Task: estimate the HSE06 result for Ba2LuNbO6 [Fm-3m].
Answer: computed band gap Eg 4.53 eV

Q: What does r2SCAN give for Nb₃Tc₂ [P4/mmm, tetragonal]?
A: The E_form is -0.34 eV per atom.

Q: What does r2SCAN give for La5Ir19P12 [P-62m]?
A: The mass per unit volume is 13.76 g/cm3, the decomposition energy (negative if stable) is 42 meV per atom, the E_coh is 6.28 eV per atom and the electronic DOS g(EF) is 0.40 per eV per atom.

Task: estimate the r2SCAN result for Sc₂FeIr₅B₂ [P4/mbm, tetragonal].
Answer: E_form -0.81 eV per atom

Q: What does G0W0 from HSE06, with spin-orbit coupling where it matters, at 300 K give for Mg16SiC7 [Fm-3m] (start: HSE06, carriers: holes)?
A: The G0W0 hole density-of-states effective mass is 1.41 m0.

Q: What does r2SCAN+rVV10 give for the (01-13) surface of YZr2N3 [P-3m1]?
A: The work function φ is 2.54 eV.

Task: estimate the r2SCAN+rVV10 result for Sc₂GeSe₄ [Fd-3m, cubic].
Answer: volume 25.5 Å^3/atom

Task: estimate the RPBE result for MnFeB₃(131) [Cmcm, orthorhombic].
Answer: RPBE ΔE_ads(*O) -0.514 eV, adsorption energy of OOH calculated with the RPBE functional 3.63 eV and RPBE adsorption energy of O relative to that of OOH -4.14 eV

Task: estimate the r2SCAN result for GdHg₅(21-30) [P-62m, hexagonal].
Answer: surface energy per unit area 0.53 J m⁻²

Q: What does r2SCAN+rVV10 give for Sc₂MgHf [Pmm2, orthorhombic] (remark: the magnetic order is undecided)?
A: The magnetization M is 0.07 μB per atom.

Task: estimate the G0W0 from r2SCAN result for La3AgSnS7 [P63] (start: r²SCAN).
Answer: lowest direct QP gap from one-shot GW starting from r2SCAN 3.47 eV and lowest direct bandgap relative to the fundamental bandgap (one-shot GW from r2SCAN) 0.19 eV

Q: What does r2SCAN+U give for BaMn₃O₆ [C2/m, monoclinic] (remark: the magnetic order is undecided)?
A: The largest local moment is 3.34 μB, the saturation magnetic polarisation Js is 1.09 T, the absolute DOS spin polarization at EF is 100 % and the magnetic energy difference ΔE = E_other − EFM (lowest-energy other order) is 1 meV per magnetic atom.